First-principles data

DFT-PBE run on As1 Bi1 F12 Li2 (P-1), under uniaxial strain of +0.5% in the [001] direction finished: distance from lithium to the furthest atom in its first coordination sphere = 2.139 Å, average transverse strain = -0.060 %
DFT-PBEsol run on NaLiCu2Se2 (P4mm) (remark: doubtful) finished: distance from lithium to the furthest atom in its first coordination sphere = 3.229 Å
DFT-PBEsol run on Ca1 Li1 N1 (Pnma), (001) in-plane biaxial strain of -1% finished: distance from lithium to the furthest atom in its first coordination sphere = 2.138 Å, strain perpendicular to the (001) plane = 0.753 %
DFT-PBE run on Hf1 Li5 P3 (C2/c), (001) in-plane biaxial strain of -2.4% finished: distance from lithium to the furthest atom in its first coordination sphere = 3.116 Å, strain perpendicular to the (001) plane = 1.445 %
DFT-PBE run on NaLiCu2O4 (P-1), +1.5% biaxial strain in the (010) plane finished: distance from lithium to the furthest atom in its first coordination sphere = 2.450 Å, strain perpendicular to the (010) plane = -1.089 %
DFT-PBE run on Li1 Na2 S6 Sc3 (P2/m), external pressure of 20 GPa finished: distance from lithium to the furthest atom in its first coordination sphere = 2.408 Å, volumetric change = -17.44 %
DFT-PBE run on Ag2 As1 Li2 Sb3 Sn2 (Fmm2), (100) in-plane biaxial strain of -1.6% finished: distance from lithium to the furthest atom in its first coordination sphere = 3.382 Å, strain perpendicular to the (100) plane = 1.544 %
DFT-r2SCAN run on Li7 Pb2 (Cmmm) finished: distance from lithium to the furthest atom in its first coordination sphere = 3.481 Å